{"formula": "MgTe", "sg": "I4/m", "xc": "SevenNet-l3i5 (machine-learned potential)", "elastic constant C44 [GPa]": 5.80, "ν (Hill average)": 0.365, "v_L (polycrystal) [km s⁻¹]": 3.351, "isotropic aggregate V_S [km s⁻¹]": 1.546, "elastic Debye temperature θ_D [K]": 163.1}
{"formula": "SiGe8C", "sg": "R3m", "xc": "MACE-MPA-0 (machine-learned potential)", "elastic constant C44 [GPa]": 30.86, "ν (Hill average)": 0.282, "hardness (Vickers, empirical estimate) [GPa]": 5.287, "v_L (polycrystal) [km s⁻¹]": 4.816, "isotropic aggregate V_S [km s⁻¹]": 2.655, "elastic Debye temperature θ_D [K]": 320.5}
{"formula": "Zr3Ge2SiN8", "sg": "R3m", "xc": "SevenNet-0 (machine-learned potential)", "elastic constant C44 [GPa]": 80.22, "ν (Hill average)": 0.347, "v_L (polycrystal) [km s⁻¹]": 7.319, "isotropic aggregate V_S [km s⁻¹]": 3.543, "elastic Debye temperature θ_D [K]": 521.2}
{"formula": "Mn3As", "sg": "Pm-3n", "xc": "PBEsol", "elastic constant C44 [GPa]": 65.94, "largest local spin magnetic moment μ_spin [Bohr magnetons]": 1.109, "ν (Hill average)": 0.387, "v_L (polycrystal) [km s⁻¹]": 5.590, "isotropic aggregate V_S [km s⁻¹]": 2.400, "elastic Debye temperature θ_D [K]": 360.5}
{"formula": "NiGeO3", "sg": "R32", "xc": "SevenNet-l3i5 (machine-learned potential)", "elastic constant C44 [GPa]": 70.43, "ν (Hill average)": 0.315, "v_L (polycrystal) [km s⁻¹]": 6.934, "isotropic aggregate V_S [km s⁻¹]": 3.606, "elastic Debye temperature θ_D [K]": 560.1}
{"formula": "Au5CoNi2", "sg": "I4/mmm", "xc": "PET-OMat-S (machine-learned potential)", "elastic constant C44 [GPa]": 57.45, "ν (Hill average)": 0.396, "v_L (polycrystal) [km s⁻¹]": 3.478, "isotropic aggregate V_S [km s⁻¹]": 1.446, "elastic Debye temperature θ_D [K]": 195.7}
{"formula": "CsSbSeTe", "sg": "R3m", "xc": "PET-OMAD-S (machine-learned potential)", "elastic constant C44 [GPa]": 19.64, "ν (Hill average)": 0.287, "v_L (polycrystal) [km s⁻¹]": 3.048, "isotropic aggregate V_S [km s⁻¹]": 1.665, "elastic Debye temperature θ_D [K]": 169.2}
{"formula": "HfZr3Sb2P2", "sg": "P3m1", "xc": "PET-OMAD-S (machine-learned potential)", "elastic constant C44 [GPa]": 117.2, "ν (Hill average)": 0.254, "v_L (polycrystal) [km s⁻¹]": 5.238, "isotropic aggregate V_S [km s⁻¹]": 3.010, "elastic Debye temperature θ_D [K]": 363.9}
{"formula": "Cd4SSeTe2", "sg": "P-4m2", "xc": "SevenNet-l3i5 (machine-learned potential)", "elastic constant C44 [GPa]": 17.82, "ν (Hill average)": 0.354, "v_L (polycrystal) [km s⁻¹]": 3.281, "isotropic aggregate V_S [km s⁻¹]": 1.559, "elastic Debye temperature θ_D [K]": 164.5}
{"formula": "Ti5Mn4Co", "sg": "P4/mmm", "xc": "PET-OMat-S (machine-learned potential)", "elastic constant C44 [GPa]": 44.16, "ν (Hill average)": 0.337, "v_L (polycrystal) [km s⁻¹]": 6.067, "isotropic aggregate V_S [km s⁻¹]": 3.007, "elastic Debye temperature θ_D [K]": 424.8}
{"formula": "KLiMnCl6", "sg": "P312", "xc": "MACE-MPA-0 (machine-learned potential)", "elastic constant C44 [GPa]": 4.45, "ν (Hill average)": 0.299, "v_L (polycrystal) [km s⁻¹]": 2.986, "isotropic aggregate V_S [km s⁻¹]": 1.599, "elastic Debye temperature θ_D [K]": 174.7}
{"formula": "ScTiIr2", "sg": "P4/mmm", "xc": "PET-OMat-S (machine-learned potential)", "elastic constant C44 [GPa]": 71.35, "ν (Hill average)": 0.313, "v_L (polycrystal) [km s⁻¹]": 4.758, "isotropic aggregate V_S [km s⁻¹]": 2.481, "elastic Debye temperature θ_D [K]": 327.3}
{"formula": "TaTiSi", "sg": "P-62m", "xc": "PET-OMat-S (machine-learned potential)", "elastic constant C44 [GPa]": 111.5, "ν (Hill average)": 0.267, "v_L (polycrystal) [km s⁻¹]": 5.771, "isotropic aggregate V_S [km s⁻¹]": 3.253, "elastic Debye temperature θ_D [K]": 429.2}
{"formula": "Ti5Cr3", "sg": "P4/mmm", "xc": "PET-OMat-S (machine-learned potential)", "elastic constant C44 [GPa]": 11.42, "ν (Hill average)": 0.409, "v_L (polycrystal) [km s⁻¹]": 5.070, "isotropic aggregate V_S [km s⁻¹]": 1.989, "elastic Debye temperature θ_D [K]": 272.3}
{"formula": "AuCu", "sg": "Pm-3m", "xc": "LDA", "elastic constant C44 [GPa]": 93.77, "ν (Hill average)": 0.421}
{"formula": "La2Ti2O5Se2", "sg": "I4/mmm", "xc": "MACE-MPA-0+D3(BJ) (machine-learned potential)", "elastic constant C44 [GPa]": 40.12, "ν (Hill average)": 0.301, "v_L (polycrystal) [km s⁻¹]": 5.863, "isotropic aggregate V_S [km s⁻¹]": 3.126, "elastic Debye temperature θ_D [K]": 407.1}